Within SevenNet-l3i5 (machine-learned potential), C2 N1 Ti3 in P3̄m1, #164 (+1.6% uniaxial strain parallel to [11̄00]) is found to have an E_strained − E_unstrained of 3.138 meV atom⁻¹ and a σ (uniaxial, tension positive) of 6.240 GPa.
Within r²SCAN, LaNiO2 in P4/mmm (-2.4% biaxial strain in the (001) plane, other dimensions held) (remark: doubtful) is found to have an E_strained − E_unstrained of 21.58 meV atom⁻¹ and a mean in-plane stress σ∥ (positive = tensile) of -11.64 GPa.
Within vdW-DF2, Mg2GeO4 in Fd-3m (-1.5% uniaxial strain along [001]) is found to have an E_strained − E_unstrained of 1.538 meV atom⁻¹ and a σ (uniaxial, tension positive) of -2.945 GPa.
Within BEEF-vdW, CuAu-ordered CuInS2 in P-4m2 (-1.5% biaxial strain in the (110) plane) is found to have an E_strained − E_unstrained of 2.145 meV atom⁻¹ and a mean in-plane stress σ∥ (positive = tensile) of -0.990 GPa.
Sc2InAl3N6 in P-3m1 (+1.6% biaxial strain in the (0001) plane, other dimensions held) was studied in PET-OMAD-S (machine-learned potential), where its E_strained − E_unstrained equals 8.879 meV atom⁻¹ and its mean in-plane stress σ∥ (positive = tensile) equals 8.641 GPa.
Within GGA-PBEsol, NbCoSi in F-43m (+4.5% uniaxial strain along [111], other dimensions held) is found to have an E_strained − E_unstrained of 29.03 meV atom⁻¹ and a σ (uniaxial, tension positive) of 14.13 GPa.
Within r²SCAN, Ba1 N2 Si1 in I4̄2d, #122 (+1.6% (110) biaxial strain) is found to have an E_strained − E_unstrained of 3.549 meV atom⁻¹ and a mean in-plane stress σ∥ (positive = tensile) of 2.425 GPa.
ordered Al₀.₅In₀.₅N in P4̄m2, #115 (+3% axial strain along [100] at fixed cross-section) was studied in r²SCAN, where its E_strained − E_unstrained equals 10.97 meV atom⁻¹ and its σ (uniaxial, tension positive) equals 8.929 GPa.
Ca4Bi2O in I4/mmm (+1.5% shear strain between [100] and [001]) was studied in GGA-PBEsol, where its E_strained − E_unstrained equals 0.443 meV atom⁻¹ and its τ_shear equals 0.367 GPa.
Ag5 Sn1 in P6̄2m, #189 (+2% biaxial strain in (0001), no Poisson relaxation) was studied in HSE (remark: doubtful), where its E_strained − E_unstrained equals 8.488 meV atom⁻¹.
Within GGA-PBEsol, Cd2 Mg1 S2 Te1 in P3m1, #156 (+4.5% biaxial strain in (0001), no Poisson relaxation) is found to have an E_strained − E_unstrained of 34.60 meV atom⁻¹ and a mean in-plane stress σ∥ (positive = tensile) of 4.308 GPa.
zinc orthosilicate in I4̄2m, #121 (+1% uniaxial strain parallel to [001]) was studied in DFT-LDA, where its E_strained − E_unstrained equals 0.124 meV atom⁻¹ and its σ (uniaxial, tension positive) equals 0.346 GPa.
Within GGA-PBEsol, Be3Zn3S5Se in P3m1 (+1% biaxial strain in the (0001) plane) is found to have an E_strained − E_unstrained of 1.781 meV atom⁻¹ and a mean in-plane stress σ∥ (positive = tensile) of 1.641 GPa.
Within r2SCAN+rVV10, tetradymite (Bi₂Te₂S) (sheared by +1.2% between the [112̄0] and [0001] axes) is found to have an E_strained − E_unstrained of 0.231 meV atom⁻¹ and a τ_shear of 0.189 GPa.
Within optB88-vdW, B2PSb in R3m (+2% uniaxial strain along [11-20]) is found to have an E_strained − E_unstrained of 4.374 meV atom⁻¹ and a σ (uniaxial, tension positive) of 4.597 GPa.
As3 In6 N1 P2 in P3m1, #156 (-1% (0001) biaxial strain) was studied in r²SCAN, where its E_strained − E_unstrained equals 2.132 meV atom⁻¹ and its mean in-plane stress σ∥ (positive = tensile) equals -1.367 GPa.
Hg4 Se2 Te3 Zn1 in Imm2, #44 (sheared by +4.5% between the [001] and [010] axes) was studied in Stillinger-Weber (force field), where its E_strained − E_unstrained equals 4.106 meV atom⁻¹ and its τ_shear equals 0.972 GPa.
Within SOGGA11, Be1 H1 Sb1 Sr1 in P3m1, #156 (-1.5% uniaxial strain parallel to [0001]) is found to have an E_strained − E_unstrained of 0.988 meV atom⁻¹ and a σ (uniaxial, tension positive) of -0.960 GPa.
Cd1 In2 O6 Sn1 in R3, #146 (+3% axial strain along [11̄00] at fixed cross-section) was studied in DFT-LDA, where its E_strained − E_unstrained equals 9.565 meV atom⁻¹ and its σ (uniaxial, tension positive) equals 7.899 GPa.
Within GGA-PBEsol, Al6 As2 P1 Sb3 in P3m1, #156 (-0.75% (0001) biaxial strain) is found to have an E_strained − E_unstrained of 1.280 meV atom⁻¹ and a mean in-plane stress σ∥ (positive = tensile) of -1.040 GPa.
Within r2SCAN+D3(BJ), indium(II) selenide in C2/m, #12 (-1.5% (100) biaxial strain) (remark: doubtful: it relaxed to a cell whose proportions differ from the given one's by over 8%) is found to have an E_strained − E_unstrained of 2.144 meV atom⁻¹ and a mean in-plane stress σ∥ (positive = tensile) of -0.875 GPa.
MgMoN2 in P63/mmc (+2% uniaxial strain along [0001]) was studied in r²SCAN, where its E_strained − E_unstrained equals 6.277 meV atom⁻¹ and its σ (uniaxial, tension positive) equals 10.33 GPa.
Within MACE-MPA-0 (machine-learned potential), ordered Cs₀.₂K₀.₈H in C2/m, #12 (-1.5% biaxial strain in (001), no Poisson relaxation) is found to have an E_strained − E_unstrained of 1.661 meV atom⁻¹ and a mean in-plane stress σ∥ (positive = tensile) of -0.747 GPa.
Within GGA-PBEsol, layered lithium niobite (+1% (101̄0) biaxial strain) is found to have an E_strained − E_unstrained of 2.069 meV atom⁻¹ and a mean in-plane stress σ∥ (positive = tensile) of 3.451 GPa.